Simulation summary

| Crystal | Symmetry | Case | Functional | Remark | Result |
|---|---|---|---|---|---|
| α-quartz silica | P3_221 | oxygen–oxygen complex (O_i–O_i), charge +1, spin 1/2, about C2 symmetry, nucleus: Si with 4 O at 1.59 to 1.64 Å, 2.83 Å from the atom with the most spin, mean of 2 alike | DD-PBE0 on HSE06 geometries | - | net unpaired spin inside the atomic Voronoi polyhedron 0.000 electrons |
| clean W(110) single-crystal surface | - | ordered monolayer of the amine C10H6F17N (R-NH2 → RNH2*, R = 1H,1H,2H,2H-perfluorodecyl) | BEEF-vdW on rev-vdW-DF2 geometries | not checked against measurements; a small difference, which magnifies errors | differential reaction energy per molecule from 2.36 to 2.83 molecules/nm² (negative = favorable) -2.5 eV; differential reaction energy per molecule from 2.83 to 3.54 molecules/nm² (negative = favorable) -1.8 eV |
| dissociative ionization of gaseous AlOF into AlF + O⁺ + 2 e⁻ by electron impact | - | - | ωB97M-V//ωB97X-D3(BJ) | not checked against measurements | thermochemical threshold at 0 K 17.76 eV |
| titanium nitride | Fm-3m | cobalt replacing nitrogen (CoN), chemical-potential range limited by precipitation of the pure elements or by vacancies forming spontaneously, without other compounds as competing phases | PBEsol on r2SCAN geometries | not checked against measurements | Co impurity formation energy in the Ti-rich limit, referenced to bulk Co 3.00 eV; Co impurity formation energy in the N-rich limit, referenced to bulk Co 5.54 eV |
| V2N | P-31m | H trapped at a vacancy of N, the lowest of the inequivalent N sites, H next to 6 V | r²SCAN | - | lowest of the three local vibrational mode energies of H (host atoms fixed) 117 meV; second-lowest of the three local vibrational mode energies of H (host atoms fixed) 124 meV; highest vibrational mode energy ħω of H (host atoms fixed) 124 meV |
| a-InGaZnO4 obtained at a quenching rate of 3 K ps⁻¹ | - | Zn atom (bonded to 4 O; 2.78 Å from the defect) at an O vacancy holding one H (charge -1; as H on metal; the missing O was bonded to 1 Ga and 3 Zn; nearest metals Zn at 2.0 Å, Ga at 2.0 Å, In at 2.1 Å, Zn at 2.8 Å and Ga at 2.9 Å) | HSE06 on r2SCAN geometries | such values missed their lab check; a learned potential made the glass; metals trap two of the electrons, and in HSE06 such forms are almost never as stable as charge +1 | ⁶⁷Zn NQCC (C_Q) -30.4 MHz |
| Ru(0001) with 4.0 F per nm² on its terrace | - | etch step *RuF5 + *F → RuF6(g) (the Ru is an adatom, and takes F from the terrace), 1.01 nm² cell | r2SCAN+rVV10 | the open-shell product is less sure | ZPVE correction to the reaction energy to the isolated products 0.00 eV |
| reaction iPr-dad* → CH3CH(CH3)NCHCHNC(CH3)CH3* + H* on Al/Ni-terminated NiAl(110) | - | iPr-dad: 1,4-diisopropyl-1,4-diazabutadiene | rev-vdW-DF2 | not checked against measurements | energy of reaction with all species adsorbed separately 0.15 eV |
| a-Al2O3 (7.2 OH/nm²) | - | reaction O-H* + Si2H6 → O-SiH2(SiH3)* + H2, 1.11 nm² surface unit cell, gas-phase pressure of 10 Pa | transition-state theory on rev-vdW-DF2//r2SCAN+rVV10 | this method missed its lab check on sticking probabilities; includes a surface proton's move; one patch of a glass that a learned potential made; the slab has a lower form; with estimated vibrations | log10 of the first-order rate constant for reaction of the adsorbed species, in s⁻¹, at 250 °C 2.7 |
| 4H-silicon carbide | - | aluminum replacing silicon (AlSi), 4H polytype, charge 0, spin 1/2, on the hexagonal site of Si, about C1 symmetry, nucleus: Si with 4 C at 1.86 to 1.90 Å, 1.86 Å from the atom with the most spin | DD-PBE0 on HSE06 geometries | the cell is far too small for this state; sensitive to the k-mesh; rough, as it's sensitive to the k-mesh; the isotropic part lacks core polarization | A_iso(²⁹Si) 11.6 MHz; axial spin-dipolar term b of the ²⁹Si A-tensor (A∥ = a_iso + 2b) -1.35 MHz |
| the gas-phase dissociative electron attachment e⁻ + InBr2I → InBrI⁻ + Br | - | - | PBE0-D3(BJ)//ωB97X-D3(BJ) | not checked against measurements | thermochemical threshold at 0 K -0.11 eV |
| P6_3mc GaN with a substitutional Ge_Ga concentration of 6.1×10²⁰ cm⁻³ (1.39% of Ga sites) | - | neutral dopants arranged periodically, fixed undoped r2SCAN cell, without spin-orbit interaction | r²SCAN | not checked against measurements | valence band edge shift due to doping (lowest split component) -0.344 eV; lowest-sublevel spectral weight of the split valence band edge E_v 7 %; shift caused by doping in the second lowest of the levels split from the top of the valence band -0.006 eV; Bloch spectral weight of the second level of the split VBM in order of increasing energy 92 % |
| Ba:ZrO2 in the antipolar Pbca phase, 3.12 cation% Ba, with compensating V_O on 1.56% of O sites | - | on a (111) polar-phase template at -3% epitaxial strain, in its own energetically favored orientation, one Zr31BaO63 quasirandom configuration | r²SCAN | not checked against measurements | energy above the polar Pca2_1 film -30.7 meV per formula unit |
| NiF/NiSi(010) (Ni/Si-terminated, axis convention b < a < c) | - | - | rev-vdW-DF2 | - | net QTAIM charge on the adsorbate -0.75 e; ΔWF on adsorption, 1.16 nm² per adsorbate 0.32 eV; highest-frequency harmonic mode of the adsorbate 461 cm^-1 |
| M-phase (P21/c) HfO2 (101) film with 8 layers of metal ions and vacuum on both sides | - | surface loading of 2 H2O for every 41 Å² of each face | r2SCAN+rVV10 | not checked against measurements | formation energy relative to monoclinic P21/c bulk and gas-phase H2O at 0 K 150.4 meV per cation |
| amorphous Si3N4 film surface with NH2 and NH site densities of 4.3 and 4.3 nm⁻², respectively | - | reaction N-H* + Hf(NMe2)4 → N-Hf(NMe2)3* + HNMe2 (Hf(NMe2)4 = tetrakis(dimethylamido)hafnium) at a full inhibitor layer of methanesulfonic acid (bound by MeSO3H + NH2* → CH3SO3* + NH3; 3.4 per nm²), less one molecule per cell,, 1.16 nm² surface unit cell, gas-phase pressure of 10 Pa | transition-state theory on r2SCAN+rVV10 | not checked against measurements; its edge-sharing tetrahedra may be unusually reactive; one patch of a glass that a learned potential made; the slab has a lower form; with estimated vibrations | log10 of the net turnover frequency in s⁻¹ at 150 °C, neglecting competing reactions -11.5; log10 of the net turnover frequency in s⁻¹ at 250 °C, neglecting competing reactions -10.8; log10 of the net turnover frequency in s⁻¹ at 350 °C, neglecting competing reactions -10.3 |
| the gas-phase reaction Hf(CH3O)(MeCp)2(CH3) + HOSiH2OSiH2OH → Hf(OSiH2OSiH2OH)(MeCp)2(CH3) + CH3OH | - | second reactant: a molecular model of a pair of neighbouring silanols; surface modeled: silica | ωB97X-D3(BJ) | - | length of the newly formed Hf–O bond in the first product 1.98 Å; Mayer bond index for the Hf-O bond formed in the first product 0.92; Hirshfeld charge q(Hf) in the first product 0.58 e; interatomic distance R(H-O) of the newly created bond in the second product 0.96 Å; Mayer bond order (MBO) of the newly formed H–O bond in the second product 0.98 |
| gaseous RhOI2⁺ | - | triplet, rearranged, cation of: diiodooxorhodium | ωB97X-D3(BJ) | - | vibrational zero-point energy 0.106 eV |
| P-4m2 Si3Ge doped with 1.5×10²¹ cm⁻³ Te (4.17% of the Si sites) | - | ordered alloy, periodic array of neutral dopants, site beside 2 Si and 2 Ge, at the undoped r2SCAN lattice, site symmetry mm2, no spin-orbit coupling | TASK on r2SCAN geometries | the same calculation in HSE06 missed its lab check; another form is close in energy, and other methods may prefer it; the sampled k-points may miss some valleys | electron effective mass from the plasma frequency (undoped host in jellium, same n) 0.449 m₀; unscreened plasma energy E_p of the undoped host with an equal conduction-electron density on a uniform positive background 3.04 eV |
| hexagonal La2O3 | P-3m1 | interstitial H next to interstitial H, in its lowest form at each charge | HSE06 | not checked against measurements | ΔE^f (q = +2, E_F = E_v, hydrostatic, ΔV/V_0 = -1.5%) 199 meV; ΔE^f (q = +2, E_F = E_v, hydrostatic, ΔV/V_0 = +1.5%) -199 meV; change in defect formation energy at -2% biaxial strain in the (001) plane for charge state +2, with the Fermi level at the VBM 246 meV; change in defect formation energy at +2% biaxial strain in the (001) plane for charge state +2, with the Fermi level at the VBM -52 meV; E_form(ε = -1%) − E_form(ε = 0), uniaxial σ ∥ [100], q = +2, E_F = E_V, lowest-energy orientation 70 meV; E_form(ε = +1%) − E_form(ε = 0), uniaxial σ ∥ [100], q = +2, E_F = E_V, lowest-energy orientation 8 meV |
| O-site N in amorphous In-Ga mixed oxide ([In]:[Ga] = 3:1) | - | oxygen site, original nearest neighbors: Ga 1.91 Å, In 2.20 Å, In 2.21 Å, In 2.33 Å | HISS | a learned potential made the glass; not checked against measurements, and a related check on crystals missed; one site in one model | trap depth E_c − E_t (+/−) 0.94 eV; trap level E_t − E_v (+/−) 2.27 eV |
| monolayer MoS2 on a polar monolayer of CuBiP2S6 | - | 2×2 on 1×1 cells, the polar layer strained to fit, as the polar layer's dipole switches from away from MoS2 to toward it | HSE06-D3(BJ) on r2SCAN+rVV10 geometries | not checked against measurements; probably too large, from the D3 term | change in areal energy density -3.28 meV Å⁻² |
| the gas-phase ion-pair formation e⁻ + GaCl3(OH2) → GaCl2(OH2)⁺ + Cl⁻ + e⁻ | - | - | r2SCAN-D4//ωB97X-D3(BJ) | not checked against measurements | thermochemical threshold at 0 K 7.79 eV |
| dititanium nitride | P4_2/mnm | oxygen at an interstitial site (O_i), most stable position, O coordination: 6 Ti + 2 N | r²SCAN | rough, from a coarse k-mesh | relaxation volume 1.7 Å3 |
| gallium nitride | - | hydrogen–arsenic complex (H_i–As_N), total magnetization (μB): 1 for q = 0, 0 for q = -1, metastable minimum for q = 0 | HSE06 | one charge is never the lowest (negative U); such values missed their lab check | full width at half maximum of the emission band at 0 K for hole capture at charge -1 0.34 eV |
| uncovered (111) face of rhodium | - | O atom (bonded to C; one of 2 alike) of intact adsorbed CoCp(CO)2, adsorbed at a surface density of 1.01 × 10¹⁴ per cm² | PBEsol ΔSCF on r2SCAN+rVV10 geometries | not checked against measurements; at best metastable, as a reacted form is lower | core-level O 1s binding-energy shift (relative to O bonded to C in gaseous CoCp(CO)2, after adding the adsorbate-free surface's work function) -2.62 eV |
| gas-phase reaction Ti(OEt)4 → Ti(OEt)3 + OEt | - | - | a collision-limit estimate on CCSD(T)//PBE0-D3(BJ) | not checked against measurements | log10 k_∞ (s⁻¹), upper bound, 200 °C -23.7; log10 k_∞ (s⁻¹), upper bound, 300 °C -15.8; log10 k_∞ (s⁻¹), upper bound, 400 °C -10.3 |
| pair of neutral Ca and W atoms in vacuum | - | lowest-energy state found, with respect to the isolated atoms | scalar-relativistic PBE0 | not checked against measurements | V(r = 0.3 Å) 8431.5 eV; V(r = 0.35 Å) 5627.8 eV; V(r = 0.4 Å) 3863.2 eV; V(r = 0.45 Å) 2702.2 eV; V(r = 0.5 Å) 1936.5 eV; V(r = 0.6 Å) 1066.3 eV |
| YCoIn5 | P4/mmm | r2SCAN structure | LAK + Boltzmann transport with a constant mean free path | the same calculation in r2SCAN missed its lab check | apparent charge-carrier density from the modulus of the mean Hall constant at 295 K 3.38 ×10²² cm⁻³; Hall mobility per nanometre of carrier mean free path (T = 295 K) 0.923 cm²/Vs |
| bare Mo(110) | - | reaction AlMe3 → C3H8Al* + H* (by C-H scission; AlMe3 = trimethylaluminium), 1.12 nm² cell, gas at 10 Pa | transition-state theory on rev-vdW-DF2//r2SCAN+rVV10 | this method missed its lab check on sticking probabilities; a lower path may exist; a lower, reacted state exists; with estimated vibrations | Arrhenius activation energy of the reaction from the adsorbed state at 250 °C 0.46 eV; log10 of the first-order rate constant for reaction of the adsorbed species, in s⁻¹, at 250 °C 9.2; log10 k_r (reverse reaction, k_r in s⁻¹) at 250 °C -1.0; base-10 logarithm of the reactive sticking coefficient, 250 °C 0.0 |
| Si dangling bond (backed by three Si) with added OH near the interface of Al2O3 on Si(001) | - | 0.9 Å beneath the top (001) surface of Si in contact with Al2O3, interface 1 | r²SCAN | one site in one model; shallow levels aren't counted; a lower structure may be missing; the passivant also bonds to other atoms | stable charge state throughout the Si band gap 0.00 e |
| anatase TiO2(101) after fluorination to 10.3 F nm⁻² | - | ligand transfer F* + SiCl4 → Cl* + SiFCl3, which hands Cl to a top Ti atom (originally bonded to 4 O and 2 F), lateral cell area of 1.16 nm² | rev-vdW-DF2//r2SCAN+rVV10 | r2SCAN+rVV10 missed its lab check on barriers | ΔE‡ relative to the adsorbed state 1.36 eV; E_TS − E_separated reactants 1.08 eV; backward barrier from the adsorbed product state 1.63 eV; E_a,overall (largest rise from any state to a later one, incl. desorption) 1.36 eV |